DFT results

LaAg3S3 (R-3) / Boltzmann equation in the hybrid HSE06 / mean width of the phonons, as a share of their frequency, in HSE06 at 300 K 11.5 %
AgMg₂GaTe₄ (#121) / hybrid DFT (HSE06) / formation energy -0.71 eV per atom
Sc₂CoGe₂ (#127) / DFT (r2SCAN) / magnetic moment 0.20 μB per atom
Ti₂CuGe₄ (#63) / DFT (r2SCAN) / density 6.95 g/cm³ / energy above competing phases 23 meV/atom / cohesive energy 4.48 eV/atom / states at Fermi level 0.33 per eV per atom
LiTbS₂ (#166), (10-14) face / DFT (r2SCAN) / surface energy 0.52 J/m²
LiFeSi₂O₆ (#15) / r2SCAN+U / density 3.41 g/cm³ / energy above competing phases -4 meV/atom
MgBeSn₂P₄ (#82) / the Bethe-Salpeter equation for an X-ray absorption spectrum (on r2SCAN's bands) / cross-section at the first peak of the P K edge by the Bethe-Salpeter equation 0.29 Mb
β-BaCu₂S₂ / DFT (r2SCAN) / magnetic moment 0.00 μB per atom
La₂PtCu₃ (#44) / Meep, on r2SCAN / wire-grid extinction ratio at 193 nm 13.1 dB / wire-grid transmittance at 193 nm 26 %
ScHf3Zr2 (P-62m), (11-21) surface / DFT (r2SCAN) / surface energy 1.81 J/m²
Ga₃SiCN₃ (#156) / HSE06+D3 / magnetic moment 0.00 μB per atom
NbPt2 (Immm), gap: HSE06 / Meep, on r2SCAN / mask's difference in best focus between two pitches 9.4 nm / contrast of the mask's dense lines 93.0 %
As₂S₅ (#43) / hybrid DFT (HSE06) / computed least direct gap 3.10 eV / computed band gap with spin-orbit coupling 2.99 eV; vs experiment: As2S5 (amorphous): optical gap = 2.2 eV (optical absorption edge)
MnAl₂Si (#102) / DFT (r2SCAN) / formation energy -0.11 eV per atom
HgCr2O4 (Fd-3m) / HSE06 with independent particles / electronic permittivity by independent particles on HSE06's bands 4.67 / absorption coefficient at 193 nm on HSE06's bands 54.01 per μm
MgZnTeS (#156) / DFT (r2SCAN) / magnetic moment 0.00 μB per atom
Be₄Te₃Se (#115) / hybrid DFT (HSE06) / formation energy -0.58 eV per atom
Sc3SiSe2 (C2/c) / DFT (r2SCAN) / volume 20.5 Å³ per atom
V₃CAs (#63) / DFT (r2SCAN) / computed band gap 0.00 eV
Sr₄As₂O (#139) / DFT (r2SCAN) / electronic permittivity 6.71 / lowest optical vibration at Γ 49 cm⁻¹ / highest vibration at Γ, with the longitudinal shift 395 cm⁻¹ / mean frequency of the polar vibrations 59 cm⁻¹ / least principal static permittivity 25.74
Tl₂SeS (#69) / rev-vdW-DF2 / formation energy -0.25 eV per atom
La(CN₂)Cl (#11) / strained cells' levels (r2SCAN, without spin-orbit coupling) / electrons' deformation potential 1.9 eV
double perovskite Ca₃WO₆ / DFT (r2SCAN) / shear modulus 70 GPa / Young's modulus 178 GPa
SrY₄GeTe₅ (#12), temperature: 300 / Boltzmann equation in PET-MAD, on a structure that the potential relaxed and DFT didn't / share of the lattice thermal conductivity that is tunnelling between modes at 300 K by the Boltzmann equation in a learned potential 6.39 % / share of the heat-carrying phonons' scattering that is by four-phonon collisions at 300 K by the Boltzmann equation in a learned potential 13.1 % / free path beyond which half of the heat is carried at 300 K by the Boltzmann equation in a learned potential 15.9 nm / lattice thermal conductivity along a at 300 K by the Boltzmann equation in a learned potential 2.40 W/(m K) / lattice thermal conductivity along b at 300 K by the Boltzmann equation in a learned potential 4.22 W/(m K) / lattice thermal conductivity along c at 300 K by the Boltzmann equation in a learned potential 2.95 W/(m K)
chalcopyrite CdGeP2 (I-42d) / Boltzmann equation in r2SCAN+rVV10 / share of the lattice thermal conductivity that is tunnelling between modes at 300 K by the Boltzmann equation in r2SCAN 0.99 % / ratio of the best direction's lattice thermal conductivity to the worst's at 300 K by the Boltzmann equation in r2SCAN 1.05 / lattice thermal conductivity in its worst direction at 300 K by the Boltzmann equation in r2SCAN 13.61 W/(m K) / mean width of the phonons, as a share of their frequency, at 300 K by the Boltzmann equation in r2SCAN 0.67 % / mean lattice thermal conductivity at 300 K by the Boltzmann equation in r2SCAN 14.03 W/(m K); vs experiment: thermal conductivity = 11 W/(m K) (chalcopyrite, 300 K)
Pt₂B (#194) / DFT (r2SCAN) / magnetic moment 0.00 μB per atom
Ca₅B₃N₆ (#229) / r2SCAN, with independent particles / film's extinction coefficient k at 248 nm 1.15 / film's refractive index n at 248 nm 2.04
Ca₃Ge₂As₄ (#14) / hybrid DFT (HSE06) / complexity factor of the electrons in HSE06 3.5 / electron mass in HSE06, in the lightest direction 0.32 mₑ / electron mass in HSE06, in the heaviest direction 1.64 mₑ / least vertical distance from the electrons' band to the next, near its edge, in HSE06 0.00 eV / assured complexity factor of the electrons in HSE06 3.5 / assured density-of-states mass of the electrons in HSE06 1.30 mₑ
MgCdTeSe (#160) / HSE06+D3 / magnetic moment 0.00 μB per atom
Sr₂Hf₇O₁₆ (#148), temperature: 300, mass of: Sr, mass: 137.3 / Boltzmann equation in r2SCAN, with Sr's mass set to 137.3 / mean lattice thermal conductivity at 300 K by the Boltzmann equation in r2SCAN, with one element's mass changed 5.89 W/(m K) / lattice thermal conductivity in its best direction at 300 K by the Boltzmann equation in r2SCAN, with one element's mass changed 6.73 W/(m K) / lattice thermal conductivity in its worst direction at 300 K by the Boltzmann equation in r2SCAN, with one element's mass changed 5.47 W/(m K) / ratio of the best direction's lattice thermal conductivity to the worst's at 300 K by the Boltzmann equation in r2SCAN, with one element's mass changed 1.23 / mean lattice thermal conductivity with one isotope of each element at 300 K by the Boltzmann equation in r2SCAN, with one element's mass changed 5.90 W/(m K) / mean width of the phonons, as a share of their frequency, at 300 K by the Boltzmann equation in r2SCAN, with one element's mass changed 2.40 %
Dy₄SnTe₃ (#139) / r2SCAN+rVV10 (remark: 4f moments left out) / magnetic moment 0.00 μB per atom
HgZnSn2As4 (I-4) / r2SCAN+rVV10 / free path beyond which half of the heat is carried at 300 K by the Boltzmann equation in r2SCAN 104.9 nm / share of the heat-carrying phonons' scattering that is by four-phonon collisions at 300 K by the Boltzmann equation in r2SCAN 26.4 %